Calculated properties

gas-phase ion-pair formation e⁻ + AlH2(iBu) → AlH2⁻ + iBu⁺ (rearranged) + e⁻; PBE0-D3(BJ)//ωB97X-D3(BJ) (remark: not checked against measurements); thermochemical threshold E_th(0 K): 8.59 eV
gas-phase dissociative electron attachment e⁻ + V(O)Me3 → V(O)Me2⁻ + CH3; B2GP-PLYP-D3(BJ)//ωB97X-D3(BJ) (remark: not checked against measurements); thermochemical threshold E_th(0 K): 1.37 eV
the gas-phase dissociative electron attachment e⁻ + TaCl4(NSi2H6) → TaCl4⁻ + NSi2H6; r²SCAN-D4//ωB97X-D3(BJ) (remark: not checked against measurements; a ground state's spin is unsure); thermochemical threshold E_th(0 K): 2.07 eV
gas-phase dissociative electron attachment e⁻ + Mo(NtBu)Cl → MoCl + NtBu⁻; B2GP-PLYP-D3(BJ)//ωB97X-D3(BJ) (remark: not checked against measurements); thermochemical threshold E_th(0 K): 4.70 eV